Calculated properties

Crystal	Symmetry	Case	Functional	Remark	Result
SiCl adsorbed on W(110)	-	-	optB88-vdW//rev-vdW-DF2	the same calculation in rev-vdW-DF2 missed its lab check; some starts fell apart, so it may be short-lived	formation energy (against SiH4(g), HCl(g) and H2(g)) -2.49 eV
Ru(0001) with one fcc-bound H atom per top-layer Ru atom	-	N atom (in NH3; bonded to 3 H, and to Ru of the surface) of reacted NH2 (turned into NH3 (with H from the slab, on Ru)), at a coverage of 0.99/nm²	PBEsol ΔSCF on r²SCAN+rVV10 geometries	not checked against measurements; other products may be lower	core-level N 1s binding-energy shift (relative to N bonded to 3 H in gaseous NH3, after adding the adsorbate-free surface's work function) -0.58 eV
Ba-substituted polar orthorhombic HfO₂ with Ba on 3.12% of cation sites and 1.56% of the O sites vacant to compensate it	-	(001) film, -1% biaxial strain, Hf₃₁BaO₆₃ SQS cell, homogeneous polarization switching via Pbcm with O crossing the cation planes	DFT-r2SCAN	the same calculation in r2SCAN+rVV10 missed its lab check; real films switch at far lower fields	intrinsic coercive field from the path's steepest slope (forward) 21.9 MV/cm; intrinsic coercive field from the path's steepest slope (backward) 20.0 MV/cm
an isolated pair of neutral Li and Hg atoms	-	lowest electronic state found, relative to the separate atoms	scalar-relativistic Hartree-Fock	not checked against measurements	interaction energy (0.4 Å apart) 766.4 eV; interaction energy (0.45 Å apart) 552.5 eV; interaction energy (0.5 Å apart) 407.5 eV; interaction energy (0.6 Å apart) 235.7 eV; interaction energy (0.7 Å apart) 145.2 eV; interaction energy (0.8 Å apart) 92.90 eV
Si(100)-(2×1) surface with one OH and one H per dimer and all OH groups aligned on one side of the row	-	reaction Mo(CO)6 → Mo(CO)5* + CO, A = 1.18 nm² per cell	ωB97M-V//r²SCAN+rVV10	not checked against measurements	reaction energy (from the separated reactants to the adsorbed products) 0.29 eV; reaction energy (from the separated reactants to the separated products) 0.44 eV; desorption energy of the gaseous product 0.14 eV
gas-phase reaction MoH2Cp2 + Si(O)(OSiH3)2 → MoH(OSiH(OSiH3)2)Cp2	-	second reactant: a molecular model of a silanone, which is an Si=O; surface modeled: silica	r²SCAN-D4//ωB97X-D3(BJ)	not checked against measurements	activation enthalpy at 298 K (from separated reactants, singlet path) -37.3 kJ/mol
InGaZnO₄ (IGZO)	P2/m	pair made of an Al substitutional on Zn and a N substitutional on O, Ga and Zn ordered in rows, charge +1, spin 1/2, on the O site with 2 Ga and 2 Zn at a mean 2.03 Å, about Cs symmetry, nucleus: Ga with 4 O at 1.87 to 2.17 Å and 1 N at 1.96 Å, 1.96 Å from the atom with the most spin, mean of 2 alike	DD-PBE0 on HSE06 geometries	-	quadrupole coupling eQVzz/h of ⁶⁹Ga 12.8 MHz; net spin on the atom (in its Voronoi cell) -0.008 electrons
gas-phase dissociative ionization e⁻ + Cu(hfac)(vtms) → Cu(hfac)⁺ + SiMe3(vinyl) + 2 e⁻	-	hfac: hexafluoroacetylacetonato, vtms: vinyltrimethylsilane	r²SCAN-D4//ωB97X-D3(BJ)	not checked against measurements; the double hybrid and the other functionals disagree	thermochemical threshold energy at 0 K 10.64 eV